Computed values

1. CdZnSSe in Pm, (010) surface, 18.1 Å film: HSE ionization potential (IP) 6.34 eV
2. Cd4ZnO5 in R3m, (11-20) surface, 5.2 Å film: HISS ionization potential (IP) 6.83 eV
3. In3Ga2P5 in I-4m2, (100) surface, 6.0 Å film: v2-sregTM ionization potential (IP) 5.29 eV
4. Hg4CdSe3Te2(100) surface in Imm2, 6.7 Å film: LDA ionization potential (IP) 5.30 eV
5. AlSe in P63mc, 2D sheet, 2 layers: r²SCAN ionization potential (IP) 5.79 eV
6. Au2Rb4O(010) surface in C2/m, 6.5 Å film: HISS+SOC ionization potential (IP) 3.54 eV
7. MgTe in R-3m, 2D sheet, 2 layers: PBEsol+D3(BJ) ionization potential (IP) 5.89 eV
8. ordered AuBr0.5I0.5 in P42cm, 2D sheet, 2 layers: LDA (remark: doubtful) ionization potential (IP) 4.54 eV
9. CdCu2GeS3Te(010) surface in Cm, 15.8 Å film: HSE ionization potential (IP) 6.12 eV
10. HfCu2S3(100) surface in P21/m, 6.0 Å film: SOGGA ionization potential (IP) 4.82 eV
11. K2CsAsO4(100) surface in I-42m, 15.9 Å film: HSE ionization potential (IP) 6.09 eV
12. Ba2MgBi2 in Cmc21, (100) surface, 5.0 Å film: HSE ionization potential (IP) 3.00 eV
13. Al4N2PAs(11-20) surface in P3m1, 8.8 Å film: HSE ionization potential (IP) 5.26 eV
14. Ge2Bi2Se5 in P-3m1, 2D sheet, 2 layers: LDA ionization potential (IP) 5.55 eV
15. Ba2GeBi2 in C2/m, (010) surface, 6.9 Å film: HSE ionization potential (IP) 3.25 eV
16. AsSe2, sheet: LDA ionization potential (IP) 5.23 eV